## LiHf₂Cl₆ (P3̄1m)
DFT (PBEsol) results
average volume per atom: 20.9 Å³ per atom

## Sc₂InSbO₆ (R3), in the unit cell of Sc₂BiSbO₆
HSE06 hybrid DFT results
theoretical VBM–CBM gap: 2.82 eV

## TaPt₂Al₅ (I4/mmm)
r2SCAN meta-GGA results
average volume per atom: 15.3 Å³ per atom

## W₃Pd₂ (I4/mmm), ε_biax = +1% in the (110) plane
r2SCAN meta-GGA results
strain perpendicular to the (110) plane: -1.609 %

## Na₂SnTe₃ (Cmc2₁), in the unit cell of Ag₂SnTe₃
r2SCAN meta-GGA results
average nearest-neighbor distance ⟨d_NN⟩: 2.817 Å
average nearest-neighbor distance at the 4-coordinate Na site: 3.062 Å

## LaPdIn₂Si (I4mm)
SCAN results
average DOS within approximately ±0.2 eV of the Fermi level: 0.281 states/eV per atom

## Cs₂InCl₅ (P4/mmm), +1% [100] uniaxial strain, lateral dimensions fixed
HSE06 hybrid DFT results
m_e*: 0.63 m0

## Nb₂Ni (Fmmm)
PET-OMat-S (machine-learned potential) results
lowest zone-centre optic mode frequency (negative when imaginary): 118.5 cm^-1

## MgYNi4 (F-43m)
MS2 results
theoretical VBM–CBM gap: 0.00 eV

## Cs₂HfBr₅I (I4mm)
HLE17 results
remark: doubtful
harmonic mean of the directional hole effective masses: 1.464 m0

## SnGeSeTe (R3m)
MACE-MPA-0 (machine-learned potential) results
elastic stiffness constant C44: 15.94 GPa
ν_H: 0.294
polycrystalline longitudinal sound velocity: 2.838 km s⁻¹
transverse sound velocity v_t of the polycrystalline aggregate: 1.534 km s⁻¹
Debye temperature from elastic constants: 166.6 K

## B₃AlN₂As₂ (Pm)
DFT (PBEsol) results
remark: without LO-TO splitting
top zone-centre optical mode: 907 cm^-1

## CdCr₂SnO₆ (R3)
DFT (PBEsol) results
formation energy: -1.67 eV atom⁻¹

## Fe5Al4Ge (P4/mmm)
r2SCAN meta-GGA results
remark: doubtful
bulk modulus: 142 GPa

## K₅AgO₂Se (P4/mmm)
WC results
average volume per atom: 27.5 Å³ per atom

## PbSnS₂ (Amm2)
HSE06 hybrid DFT results
theoretical VBM–CBM gap: 1.05 eV
experimental value: PbSnS2 (Pnma): optical gap 1.05 eV